crystal; space group; system; theory; result
orthorhombic HfTi2AlN; No. 63; neutral B in an interstitial position, 30-atom simulation cell; optB86b-vdW; electronic density of states near the Fermi level (within about 0.4 eV) 0.565 states/eV per atom
cubic CaCo3V4O12; No. 204; neutral Co on the vanadium site, 40-atom simulation cell; AM05; "electronic density of states near the Fermi level (within about 0.4 eV) 0.902 states/eV per atom; spin polarization near the Fermi level -42.72 %; total spin magnetic moment of the cell 14.96 μB; largest local spin magnetic moment μ_spin 1.723 μB"
trigonal Ni2AuSe3; No. 164; Pd atom occupying a Ni lattice site (6-fold site), 1 out of 12; r²SCAN; electronic density of states near the Fermi level (within about 0.4 eV) 0.323 states/eV per atom
rhombohedral Mg5Ta3N8; No. 166; neutral Mg on the Ta site, 32-atom simulation cell; HSE06; electronic density of states near the Fermi level (within about 0.4 eV) 0.119 states/eV per atom
tetragonal YScAgCu; No. 99; -; r²SCAN; electronic density of states near the Fermi level (within about 0.4 eV) 0.720 states/eV per atom
rhombohedral PdNi2Ge4; No. 166; neutral Ge monovacancy (10-fold site), 28-atom simulation cell; PBEsol; electronic density of states near the Fermi level (within about 0.4 eV) 0.361 states/eV per atom
hexagonal Mn3ZnC2; No. 194; neutral C on the Zn site, 48-atom simulation cell; r²SCAN; "electronic density of states near the Fermi level (within about 0.4 eV) 0.425 states/eV per atom; spin polarization near the Fermi level -27.08 %; total spin magnetic moment of the cell 57.39 μB; largest local spin magnetic moment μ_spin 2.759 μB"
monoclinic WTi7Si5Ge3; No. 6; neutral Si monovacancy (site 2 of 5), 32-atom simulation cell; PBEsol; electronic density of states near the Fermi level (within about 0.4 eV) 0.708 states/eV per atom
cubic V3Ga2N; No. 213; B atom occupying a N lattice site, 1 out of 4; PBEsol; electronic density of states near the Fermi level (within about 0.4 eV) 0.589 states/eV per atom
NiZnAs; F-43m; -; WC; electronic density of states near the Fermi level (within about 0.4 eV) 0.418 states/eV per atom
monoclinic CaCoGa4; No. 11; Ir atom occupying a Co lattice site, 1 out of 4; WC; electronic density of states near the Fermi level (within about 0.4 eV) 0.499 states/eV per atom
tetragonal Sr2CuNi3P4; No. 115; neutral Ni on the P site (site 2 of 3), 30-atom simulation cell; PBEsol; electronic density of states near the Fermi level (within about 0.4 eV) 0.515 states/eV per atom
triclinic Pt4SSe4Te3; No. 1; Fe atom occupying a Pt lattice site (next to 1 S, 1 Se and 4 Te), 1 out of 8; HSE06; "electronic density of states near the Fermi level (within about 0.4 eV) 0.158 states/eV per atom; spin polarization near the Fermi level 1.70 %; total spin magnetic moment of the cell 0.943 μB; largest local spin magnetic moment μ_spin 1.575 μB"
tetragonal Sc2Rh4ZnAgB; No. 107; -; LDA; "electronic density of states near the Fermi level (within about 0.4 eV) 0.247 states/eV per atom; E_mix (ref. Sc2Rh4Zn2B and Sc2Rh4Ag2B, both I4/mmm) -8.883 meV atom⁻¹"
trigonal Hf6Si2P; No. 157; -; PBEsol; electronic density of states near the Fermi level (within about 0.4 eV) 0.378 states/eV per atom
BaPdSiGe2; I4mm; -; HSEsol; electronic density of states near the Fermi level (within about 0.4 eV) 0.297 states/eV per atom